| compound | symmetry | case | theory | remark | result |
|---|---|---|---|---|---|
| ZnPd₂Ca₂ | Immm, no. 71 | +5.4% shear strain between [010] and [100] | rMS-RPBEl | - | density of states within about 0.2 eV of the Fermi energy 0.398 states/eV per atom |
| Bi₄Sc₅S | Immm, no. 71 | - | GGA-PBEsol | - | density of states within about 0.2 eV of the Fermi energy 0.330 states/eV per atom |
| CuTi₆Te₂ | P6̄2m, no. 189 | on the lattice of Zr6CuTe2 | GGA-PBEsol | - | density of states within about 0.2 eV of the Fermi energy 1.037 states/eV per atom |
| AlZr₄ | I4/mmm, no. 139 | - | revTPSS | - | density of states within about 0.2 eV of the Fermi energy 1.149 states/eV per atom |
| Co₈Fe | I4/mmm, no. 139 | +1% uniaxial strain along [110] | GGA-PBEsol | - | density of states within about 0.2 eV of the Fermi energy 1.048 states/eV per atom; near-EF spin polarization -69.03 %; largest on-site spin moment 2.580 μ_B; strain energy 0.672 meV per atom; uniaxial stress (tension positive) 1.899 GPa |
| RuSrO₃ | P6₃mc, no. 186 | at 15 GPa | HSEsol | - | density of states within about 0.2 eV of the Fermi energy 0.469 states/eV per atom |
| Nb3Cu | Pm-3n | - | r2SCAN meta-GGA | - | density of states within about 0.2 eV of the Fermi energy 1.342 states/eV per atom; Hill shear modulus 68.31 GPa; Young's modulus (Voigt–Reuss–Hill average) 181.6 GPa; C11 311.6 GPa; C12 109.9 GPa; C44 52.39 GPa |
| Cr₂Ta₄C₃ | P3m1, no. 156 | - | TASK | doubtful: the average over energy may be far from the value at the Fermi level itself, and can even change the other way | density of states within about 0.2 eV of the Fermi energy 0.366 states/eV per atom |
| ZnCoRhTa | F4̄3m, no. 216 | +2.4% biaxial strain in the (110) plane | r2SCAN meta-GGA | - | density of states within about 0.2 eV of the Fermi energy 0.410 states/eV per atom; mean Fermi speed 3.020 10⁵ m/s; near-EF spin polarization 84.31 %; largest on-site spin moment 1.316 μ_B |
| Cu₇Ni₃ | C2/m, no. 12 | +2% biaxial strain in the (010) plane | r2SCAN meta-GGA | - | density of states within about 0.2 eV of the Fermi energy 0.580 states/eV per atom; strain energy 4.115 meV per atom; average in-plane normal stress (+ tensile, − compressive) 2.685 GPa |
| InTe2 | P-3m1 | +0.5% biaxial strain in the (10-10) plane | r²SCAN+SOC | - | density of states within about 0.2 eV of the Fermi energy 0.555 states/eV per atom; mean Fermi speed 6.837 10⁵ m/s |
| Sn₃S₄Te₂ | P3m1, no. 156 | +2% biaxial strain in the (0001) plane, other dimensions held | DFT-LDA | - | density of states within about 0.2 eV of the Fermi energy 0.246 states/eV per atom |
| perovskite-type Mn₄C | - | +3.6% uniaxial strain along [001] | MN15-L | doubtful: the run may have ended in a false, metastable or unconverged electronic or spin state | density of states within about 0.2 eV of the Fermi energy 0.545 states/eV per atom; near-EF spin polarization -30.16 %; largest on-site spin moment 3.977 μ_B |
| NbTl₂Br₂I₄ | I4/mmm, no. 139 | on the lattice of Cs2NbBr2I4 | vdW-DF3-opt2 | - | density of states within about 0.2 eV of the Fermi energy 0.987 states/eV per atom |
| MgNi2Al | P4/mmm | - | r²SCAN+rVV10 | - | density of states within about 0.2 eV of the Fermi energy 0.501 states/eV per atom; mean Fermi speed 4.844 10⁵ m/s |
| InSc₅Te₄ | I4/m, no. 87 | at 0.5 GPa | GGA-PBEsol | - | density of states within about 0.2 eV of the Fermi energy 0.487 states/eV per atom |
| InZrSc₂ | P4/mmm, no. 123 | - | HSE06 hybrid DFT | - | density of states within about 0.2 eV of the Fermi energy 0.691 states/eV per atom; mean Fermi speed 4.119 10⁵ m/s; Hill shear modulus 46.47 GPa; Young's modulus (Voigt–Reuss–Hill average) 115.7 GPa; C11 141.1 GPa; C12 24.43 GPa |
| kotulskite (PdTe) | - | +2.25% shear strain between [1-100] and [0001] | r2SCAN meta-GGA | - | density of states within about 0.2 eV of the Fermi energy 0.475 states/eV per atom; mean Fermi speed 5.931 10⁵ m/s; strain energy 0.414 meV per atom; shear stress τ 0.361 GPa |
| In₂Mo₂C | P6₃/mmc, no. 194 | - | BEEF-vdW | - | density of states within about 0.2 eV of the Fermi energy 0.529 states/eV per atom |
| AgNiRh₂Co₂ | Amm2, no. 38 | on the lattice of Co2Cu2NiAg | GGA-PBEsol | - | density of states within about 0.2 eV of the Fermi energy 1.271 states/eV per atom; near-EF spin polarization -30.55 %; largest on-site spin moment 1.731 μ_B |
| AlPd₇Ge₂ | I4/mmm, no. 139 | - | GGA-PBEsol | - | density of states within about 0.2 eV of the Fermi energy 0.294 states/eV per atom |
| Pt2Cu3Al5 | P4/mmm | +3.6% uniaxial strain along [110] | DFT-LDA | - | density of states within about 0.2 eV of the Fermi energy 0.277 states/eV per atom |
| TiScP₂ | R3̄m, no. 166 | on the lattice of ScHfP2 | GGA-PBEsol | - | density of states within about 0.2 eV of the Fermi energy 0.559 states/eV per atom; mean Fermi speed 4.002 10⁵ m/s; Hill shear modulus 64.70 GPa; Young's modulus (Voigt–Reuss–Hill average) 157.0 GPa; C11 172.9 GPa; C12 42.23 GPa |
| NiAg₂Sr₂O₂Se₂ | I4/mmm, no. 139 | - | r2SCAN meta-GGA | - | density of states within about 0.2 eV of the Fermi energy 0.183 states/eV per atom; near-EF spin polarization -73.15 %; largest on-site spin moment 1.488 μ_B |